DFT results

A C atom (in C4F4; bonded to 2 F and C, and to O of the surface) of reacted hexafluorobutadiene (split into C4F4 (on Hf and O) and 2 × F (on Hf)) on bare monoclinic HfO2(001) (coverage 0.95 per nm²) was studied in r2SCAN ΔSCF on r2SCAN+rVV10 geometries (remark: not checked against measurements; the surface is metastable, as it has a lower form; other products may be lower), where its C 1s BE shift due to initial-state effects (ref. C bound to 2 F and C in C4F6 vapour) equals 1.48 eV.
An O atom (in a molecule with no bond to the surface; bonded to 2 H; accepting an H bond from O, donating 2 H bonds to O) of intact adsorbed H2O on TMS-functionalized α-cristobalite SiO2(101) with 2.4 O-TMS and 2.4 OH per nm² (coverage 0.61 per nm²) was studied in HSE06 ΔSCF on r2SCAN+rVV10 geometries (remark: its lab check passed, but had no case like this; one of several forms of this termination), where its O 1s binding energy (referenced to the vacuum level of the adsorbate-free surface, calibrated to one measured line) equals 537.69 eV and its O 1s CLS relative to the substrate component equals 0.46 eV.
Within HSE06 ΔSCF, an O atom (bonded to 3 Al at 1.82 to 1.88 Å; 4.3 Å from the defect's centre; 4.4 Å into the amorphous Al2O3 from the interface at the N face (000-1) of GaN) at interstitial H (charge +1; 2.6 Å into the amorphous Al2O3 from the interface at the Ga face (0001) of GaN) in a stack of Al2O3 on (0001)-oriented GaN (remark: atoms' shifts narrowly missed their lab check; one small model of the interface; the glass has partly ordered) is found to have a ΔBE (O 1s, same atom, with defect minus without) of 0.30 eV.
Si2H6 adsorbed on the Ni/Si-terminated (111) surface of NiSi precovered with 1.3 iPr-amd per nm² (1.54 nm² cell, iPr-amd: N,N'-diisopropylacetamidinate) was studied in r2SCAN+rVV10//rev-vdW-DF2 (remark: the same calculation in rev-vdW-DF2 missed its lab check on clean surfaces; an adsorbed state may be short-lived), where its adsorbate binding energy (negative = attractive) equals -0.44 eV.